* O-deficient, Zn-doped monoclinic Hf₀.₅Zr₀.₅O₂ (P21/c), 9.38% of cation sites holding Zn and 4.69% of O sites empty for charge neutrality, zero external stress, random alloy modelled by one Zr₁₅Hf₁₄Zn₃O₆₁ SQS: r2SCAN+rVV10 mean Bader charge of Zn 1.37 e, mean Bader charge of Hf 2.71 e, mean Bader charge of Zr 2.68 e, mean Bader charge of O -1.35 e
* wurtzite ZnO with Mg on 16.7% of the cation sites, stress-free, one quasi-random Zn40Mg8O48 cell: r2SCAN+rVV10 mean Bader charge of Zn 1.28 e, mean Bader charge of Mg 1.74 e, mean Bader charge of O -1.36 e
* Ca-doped wurtzite ZnO with Ca on 8.33% of cation sites, (0001) film, -2% epitaxial strain, one Zn₄₄Ca₄O₄₈ SQS supercell: r2SCAN+rVV10 mean Bader charge of Zn 1.28 e, mean Bader charge of Ca 1.53 e, mean Bader charge of O -1.30 e
* Be-doped wurtzite ZnO with Be on 25% of cation sites, (0001) film, -3% epitaxial strain, one Zn₃₆Be₁₂O₄₈ SQS supercell: r2SCAN+rVV10 mean Bader charge of Zn 1.28 e, mean Bader charge of Be 1.76 e, mean Bader charge of O -1.40 e
* Be-doped wurtzite ZnO with Be on 33.3% of cation sites, zero external stress, random alloy modelled by one Zn₃₂Be₁₆O₄₈ SQS: r2SCAN+rVV10 mean Bader charge of Zn 1.29 e, mean Bader charge of Be 1.76 e, mean Bader charge of O -1.44 e
* ZnO in the NaCl (B1) structure with 2.08% titanium on the metal sites and compensating metal vacancies on 2.08% of them, zero external stress, random alloy modelled by one Zn₄₆TiO₄₈ SQS: r2SCAN+rVV10 mean Bader charge of Zn 1.34 e, mean Bader charge of Ti 2.33 e, mean Bader charge of O -1.33 e
* wurtzite ZnO doped with La (4.17% of cation sites), charge-compensated by cation vacancies (2.08% of cation sites), zero external stress, random alloy modelled by one Zn₄₅La₂O₄₈ SQS: r2SCAN+rVV10 mean Bader charge of Zn 1.28 e, mean Bader charge of La 2.09 e, mean Bader charge of O -1.29 e
* wurtzite-structure ZnO containing 16.7 at.% sodium and 16.7 at.% aluminum relative to total cations, zero external stress, random alloy modelled by one Zn₃₂Na₈Al₈O₄₈ SQS: r2SCAN+rVV10 mean Bader charge of Zn 1.28 e, mean Bader charge of Na 0.86 e, mean Bader charge of Al 2.56 e, mean Bader charge of O -1.42 e
* O-deficient, Zn-doped monoclinic ZrO₂ (P21/c), 3.12% of cation sites holding Zn and 1.56% of O sites empty for charge neutrality, on a (111) polar-phase template at +2% epitaxial strain, in its own energetically favored orientation, one Zr₃₁ZnO₆₃ quasirandom configuration: r2SCAN+rVV10 mean Bader charge of Zn 1.37 e, mean Bader charge of Zr 2.68 e, mean Bader charge of O -1.34 e
* ZnO in the NaCl (B1) structure containing 41.7% cadmium on the metal sites, zero external stress, random alloy modelled by one Zn₂₈Cd₂₀O₄₈ SQS: r2SCAN+rVV10 mean Bader charge of Zn 1.31 e, mean Bader charge of Cd 1.26 e, mean Bader charge of O -1.29 e
* Mg-doped wurtzite ZnO with Mg on 16.7% of cation sites, (0001) film, +2% epitaxial strain, one Zn₄₀Mg₈O₄₈ SQS supercell: r2SCAN+rVV10 mean Bader charge of Zn 1.28 e, mean Bader charge of Mg 1.74 e, mean Bader charge of O -1.36 e
* Mg-doped wurtzite ZnO with Mg on 50% of cation sites, (0001) film, +3% epitaxial strain, one Zn₂₄Mg₂₄O₄₈ SQS supercell: r2SCAN+rVV10 mean Bader charge of Zn 1.27 e, mean Bader charge of Mg 1.74 e, mean Bader charge of O -1.51 e